Simulation summary

HSE06 run on zinc-blende GaP (F-43m), Na substituting for Ga, 6.25% Na (remark: doubtful) finished: total spin magnetic moment of the cell = 0.250 Bohr magnetons, largest on-site spin moment = 0.020 Bohr magnetons
PBEsol run on ScAlO3 perovskite, Ti dopant on a Sc site, substitution level 1/8 finished: total spin magnetic moment of the cell = 1 Bohr magnetons, largest on-site spin moment = 0.753 Bohr magnetons
PBEsol run on Yb3Co (Pnma), (100)-oriented surface, t_film = 7.1 Å finished: surface energy per unit area = 0.83 J/m2
PBEsol run on CsTl2NbTe2Se2 (Fmm2) finished: directionally averaged hole effective mass (harmonic mean) = 0.358 m₀, mixing energy relative to CsTl2NbTe4 and CsTl2NbSe4 in the I-42m structure = -17.57 meV atom⁻¹
HSE06 run on Li2Cd2PSb (R3m), neutral Li vacancy defect (4-fold site), 24-atom supercell finished: theoretical largest energy gap near the Fermi level = 0.332 eV, theoretical E_LUMO − E_HOMO = 0.000 eV
r²SCAN+rVV10 run on Hf3Cu (P4/mmm), (110)-oriented surface, t_film = 6.6 Å finished: E_vac − E_F = 4.04 eV
rev-vdW-DF2 run on NbW3Se5Te3 (Cm), neutral Se vacancy defect (site 1 of 5), 24-atom supercell, elemental reference states (remark: doubtful: it includes the strain energy of another functional's geometry) finished: E_form = 3.25 eV
r2SCAN run on RhCu3 (I4/mmm) finished: density of states within about 0.2 eV of the Fermi energy = 0.598 states/eV per atom, average Fermi velocity = 2.305 10⁵ m/s
r2SCAN run on Pd4Ag5 (C2/m), Pt dopant on a Pd site (next to 8 Ag and 4 Pd), substitution level 1/16 finished: cell parameter a = 8.906 Å, b-axis lattice constant = 4.030 Å, cell length c = 8.486 Å, average distance from the impurity site to the 12 nearest atoms = 2.829 Å, ΔV_atom/V_atom = 0.018 %
PET-OMAD-S+D3(BJ) (machine-learned potential) run on YInI6 (C2) finished: mean atomic volume = 36.3 A^3/atom
MACE-MPA-0 (machine-learned potential) run on ScCr2Te4 (C2/m) finished: formation energy per atom = -0.56 eV atom⁻¹
WC run on Cs6Ag3AuI2 (C2) (remark: doubtful) finished: conduction-band effective mass = 0.70 m₀